{"compound": "Ag4Ni5", "space_group": "C2/m, no. 12", "method": "WC", "density of states within about 0.4 eV of the Fermi level [states/eV per atom]": 1.171, "spin polarisation near the Fermi level [%]": -52.72, "largest spin moment on one atom [μB]": 0.573}
{"compound": "Ba2Ir3O9", "space_group": "I23, no. 197", "method": "TM", "density of states within about 0.4 eV of the Fermi level [states/eV per atom]": 0.554}